Calculated properties

## Ga2O3 (amorphous), O atom (bonded to 3 Ga at 1.88 to 1.99 Å), defect-free, melt-quenched sample 1
HSE06 on r²SCAN geometries results
remark: such values missed their lab check; a learned potential made the glass
quadrupole coupling C_Q of ¹⁷O: -3.35 MHz

## gas-phase dissociation Ti(C5Me5)(OMe)3⁺ → Ti(C5Me5)(OMe)2 + OCH3⁺ (rearranged)
ωB97M-V//ωB97X-D3(BJ) results
remark: not checked against measurements
dissociation energy at 0 K: 3.62 eV

## amorphous In-Ga-Zn-O (In:Ga:Zn = 2:1:1), In atom (bonded to 5 O and 1 H; to 6 O without the defect; 2.02 Å from the defect) at an O vacancy holding two H (charge 0; as two H on metals; the missing O was bonded to 2 In and 2 Zn; nearest metals Zn at 2.0 Å, In at 2.1 Å, In at 2.2 Å, Zn at 2.5 Å and Zn at 3.4 Å)
HSE06 on r²SCAN geometries results
remark: such values missed their lab check, which had only other elements; a learned potential made the glass
quadrupole coupling C_Q of ¹¹⁵In: -114 MHz

## gas-phase reaction Zr2Br8 → 2 ZrBr4
optB88-vdW//PBE0-D3(BJ) results
remark: not checked against measurements
dissociation enthalpy at 298 K: 24.9 kJ/mol

## silicon (100) surface, 2×1 dimer reconstruction, with one hydrogen atom on each dimer atom, reaction Mo(NMe2)4 → Mo(NMe2)3* + NMe2* (opening one of the surface's Si-Si bonds; Mo(NMe2)4 = tetrakis(dimethylamido)molybdenum), 1.18 nm² supercell
rev-vdW-DF2//r²SCAN+rVV10 results
remark: r2SCAN+rVV10 missed its lab check on barriers; a higher saddle may lie on the way; a structure isn't fully relaxed; an unconfirmed saddle
transition-state energy (relative to the separated reactants): 0.32 eV

## amorphous In-Ga-Zn-O (In:Ga:Zn = 1:1:4), interstitial H (charge 0; as H on metal; nearest metals Zn at 1.8 Å, Zn at 1.9 Å, Zn at 2.9 Å, Zn at 2.9 Å and Ga at 3.2 Å)
DFT-r2SCAN results
remark: not checked against measurements; a learned potential made the glass; this form is never the stable one in HSE06
standard deviation of the whole ESR pattern from In, Ga and H hyperfine splittings: 14.5 mT
standard deviation of the whole ESR pattern from In, Ga and H hyperfine splittings (without the nucleus that adds most): 1.3 mT
participation ratio of the spin (as a share of a cell of about 160 atoms): 0.032

## freestanding (101)-oriented monoclinic HfO2 (P21/c) thin film with a thickness of 8 cation layers, no adsorbates
HSE06 on r²SCAN+rVV10 geometries results
remark: not checked against measurements
surface energy (mean of both faces): 1.7 J/m2
energy relative to the bulk monoclinic (P21/c) phase: 541.7 meV per cation
magnitude of the difference between its faces' vacuum levels: 0.01 eV

## SiH2Cl2/wz-ZnO(10-10), hydroxylated (terminal OH: 3.0 nm⁻², bridging OH: 3.0 nm⁻², H2O: 3.0 nm⁻²), intact molecule, surface coverage 0.75 nm^-2
HSE06-D3//r²SCAN+rVV10 results
remark: not checked against measurements; at best metastable, as a reacted form is lower in r2SCAN+rVV10
adsorption energy (negative if bound): -1.12 eV

## a-SiO2 with a surface fluorine concentration of 4.1 at./nm², etch step (*O)2SiF2 + CH3F(g) → (*O)SiF3 + *OCH3 (CH3F breaking the Si-O back bond), central Si with r(Si–F) = 1.56, 1.58 Å and r(Si–O) = 1.60, 1.61 Å before reaction, scissile bond 1.61 Å, A_cell = 1.45 nm²
HSE06-D3(BJ)//r²SCAN+rVV10 with a ωB97M-V cluster correction results
remark: r2SCAN+rVV10 missed its lab check on barriers; one patch of a glass that a learned potential made; one site of one small amorphous model; the surface is metastable, as it has a lower form
activation barrier (from the adsorbed state): 2.52 eV
transition-state energy (relative to the separated reactants): 2.22 eV
reverse barrier: 2.51 eV
overall barrier (largest rise from any state to a later one): 2.52 eV

## perovskite CaTiO3 with 7 Sn for Ti in 8 formula units, one quasi-random cell, stress-free, space group P-1, pseudocubic axes a ≤ b ≤ c, single domain at 0 K and fixed strain
r²SCAN+rVV10 with PBEsol's Born charges and ε∞ results
remark: not checked against measurements; r2SCAN+rVV10 overestimates undoped CaTiO3's permittivity
permittivity between fields of ±1 MV/cm (along a): 24.0
polarization induced by 1 MV/cm (along a): 2.04 μC/cm²
energy density stored at 1 MV/cm (along a): 1.02 J/cm³

## amorphous In-Ga-Zn-O (In:Ga:Zn = 2:1:2), O atom (neighbours Ga at 1.82 Å (which has 4 O), Zn at 1.88 Å (4 O), In at 2.13 Å (6 O)), defect-free quenched configuration #2, spectral broadening 1 eV, measured ZnO peak used as the energy calibration standard
r²SCAN with a full core hole results
remark: such values missed their lab check; a learned potential made the glass
onset of the O K-edge absorption (where the cross-section reaches 0.25 Mb): 532.39 eV
centroid of the O K-edge absorption (over 528 to 548 eV): 538.70 eV
peak energy of the O K-edge absorption (1st of 2 peaks): 534.4 eV
peak energy of the O K-edge absorption (2nd of 2 peaks): 536.7 eV

## diffusion of the interstitial O along the coincidence interface of Al3Sc(111) with O-terminated α-quartz SiO2(0001), matched at 3:4 surface cells, rotated by 30°, SiO2 strained by 1.7% and 1.7%
DFT-r2SCAN results
remark: this method missed its lab check; an idealized interface; a lower structure may exist
segregation energy from the same defect in bulk Al3Sc (negative if bound): -2.32 eV

## gaseous MnH(CO)4⁻, doublet, anion of: tetracarbonylhydridomanganese
ωB97X-D3(BJ) results
Hirshfeld charge on the Mn atom: -0.16 e
Hirshfeld charge on the H atom: -0.10 e
least positive Hirshfeld charge on one carbonyl ligand: -0.20 e
most positive Hirshfeld charge on one carbonyl ligand: -0.18 e
Hirshfeld spin population on the Mn atom: 0.60
Hirshfeld spin population on the H atom: 0.01

## gaseous trimethylborane (BMe3), B atom (bonded to 3 C), isolated molecular species
r²SCAN+rVV10 results
bond length B-C: 1.57 Å

## Ta(NH2)F4* + HF* formation from Ta(NH2)(HF)F4* on the (10-11) plane of ε-TaN with a terminating N layer
harmonic transition-state theory on RPBE//rev-vdW-DF2 results
remark: the barrier may be far too high, as the path may not begin at the reactant's lowest pose; no saddle, as the path falls straight to the products; a reactant or product has no intact minimum
log10 of the forward rate constant in s⁻¹ (200 °C): 5.6
log10 of the forward rate constant in s⁻¹ (300 °C): 7.1
log10 of the forward rate constant in s⁻¹ (400 °C): 8.1

## low-density amorphous InGaZnO4 (5.53 g/cm³), O atom (bonded to 2 In and 1 Zn; 3.56 Å from the defect) at interstitial H (charge -1; as a hydroxyl; nearest metals Ga at 2.4 Å, Ga at 2.5 Å, Zn at 2.5 Å, Zn at 2.7 Å and In at 2.9 Å)
DFT-r2SCAN results
remark: not checked against measurements; a learned potential made the glass; metals trap two of the electrons, and in HSE06 such forms are almost never as stable as charge +1; includes a lasting rearrangement of the glass; without the cell's charged background, about 0.2 eV higher per unit of positive charge; with the core hole its sign may differ
initial-state O 1s binding-energy shift (relative to its element's mean in the defect-free film): 0.02 eV
initial-state O 1s binding-energy shift (relative to the same atom without the defect): 0.15 eV